Calculated properties

r2SCAN shifted to the HSE06 gap gives CsAgO2 (Cmcm) a refractive index for 589 nm light polarised parallel to the a-axis of 1.63, a nb(589 nm) of 2.13 and a RI at 589 nm (along c) of 2.33.

r2SCAN+U shifted to the HSE06 gap predicts that Cu2Mn3O8 (C2/m) has a 589 nm refractive index for polarization 21° off the c-axis of 2.49, an index of refraction at 31° to the a-axis for a wavelength of 589 nm of 2.55 and a nb(589 nm) of 2.71.

r2SCAN gives MnIr4Al3 (I4/mmm) a Mn 3d orbital occupancy per atom of 5.5, a DOS-weighted average of E − EF over occupied Mn 3d states of -3.03 eV, an Ir 5d orbital occupancy per atom of 8.2, a DOS-weighted average of E − EF over occupied Ir 5d states of -3.60 eV, an Al 3p orbital occupancy per atom of 2.2 and a DOS-weighted average of E − EF over occupied Al 3p states of -5.05 eV.

r2SCAN+rVV10 predicts that BaCeAg2Br8 (P-1) has a hole mass along an axis tilted 15° from [111] of 1.8 mₑ, a hole mass along an axis tilted 15° from [01−1] of 2.7 mₑ and a hole eff. mass (15° from a) of 12 mₑ.

r2SCAN gives Zr3MnIr2 (P4/mmm) (remark: metallic, and in good metals electrons carry most of the heat) a ratio of bulk modulus to shear modulus of 3.46, a longitudinal sound velocity vL of 4.30 km/s, a transverse wave speed cT of 1.97 km/s, a mean sound velocity vm of 2.22 km/s, a characteristic Debye temperature Θ of 251 K and a glass limit of κ_lat of 0.66 W/mK.

r2SCAN gives vanadium digermanide (VGe2) (I4/mcm) a spectral reflectance R(λ) at 450 nm of 52 %, a spectral reflectance R(λ) at 550 nm of 54 %, a spectral reflectance R(λ) at 633 nm of 55 % and a spectral reflectance R(λ) at 650 nm of 55 %.

r2SCAN gives BaAg2ZnGa (Imm2) a volume of 23 Å³ per atom.

r2SCAN+rVV10 predicts that Tl2In3Br5 (C2/m) has an E_form of -0.8 eV atom⁻¹.